Cd on Ga's site next to a vacancy of N in wurtzite GaN (P63mc) (charge +1, spin 1/2, about Cs symmetry, nucleus: Ga with 4 N at 1.93 to 1.98 Å, 5.45 Å from the atom with the most spin, mean of 2 alike) was studied in r2SCAN on HSE06 geometries (remark: this charge is never the stable one; rough, as it's sensitive to the k-mesh; the isotropic part lacks core polarization; in a test radical the isotropic part was over 25% off the all-electron value), where its isotropic ⁶⁹Ga hyperfine coupling a equals 19.6 MHz and its axial ⁶⁹Ga hyperfine coupling b (A∥ = a + 2b) equals 1.89 MHz.